Ga<sub>2</sub>Co<sub>2</sub>Sr [I4/mmm, no. 139], (100) surface, 8.3 Å slab / DFT-LDA / vacuum work function 3.99 eV
ZrVS2Se2 [P2/m], sheet, 2 layers / r²SCAN+D3(BJ) / vacuum work function 5.96 eV
TiHoGe [P4/nmm, no. 129], (100) surface, 4.0 Å slab / r2SCAN meta-GGA / vacuum work function 3.12 eV
CuScY [P4/nmm, no. 129], (100) surface, 11.1 Å slab / r2SCAN meta-GGA / vacuum work function 2.88 eV
Co<sub>2</sub>MoTi<sub>3</sub>Si<sub>3</sub> [Amm2, no. 38], (010) surface, 10.7 Å slab / optPBE-vdW / vacuum work function 4.22 eV
Fe<sub>3</sub>Cr<sub>5</sub> [Cmmm, no. 65], (010) surface, 7.9 Å slab / r2SCAN meta-GGA (remark: doubtful: the cells may be in different spin or electronic states, so their differences needn't come from the stated change) / vacuum work function 4.85 eV
Zn<sub>6</sub>RuCa<sub>2</sub> [P-3m1, no. 164], (0001) surface, 17.4 Å slab / HISS / vacuum work function 3.62 eV
Au3Sb2, (0001) film, about 8 Å thick, with Ni for the outermost Au / HSE06 hybrid DFT / vacuum work function 4.37 eV
BiCuCa [P4/nmm, no. 129], (100) surface, 11.3 Å slab / DFT (PBEsol) / vacuum work function 3.27 eV
Nb<sub>2</sub>YO<sub>6</sub> [C2/m, no. 12], (010) surface, 7.6 Å slab / r²SCAN+D3(BJ) / vacuum work function 3.27 eV
Al<sub>2</sub>AgAu<sub>2</sub>Mg [P-3m1, no. 164], (10-10) surface, 11.6 Å slab / r2SCAN meta-GGA / vacuum work function 4.73 eV
Ni<sub>2</sub>FeMn [Pmmm, no. 47], (110) surface, 8.1 Å slab / DFT (PBEsol) (remark: not the ground state) / vacuum work function 4.84 eV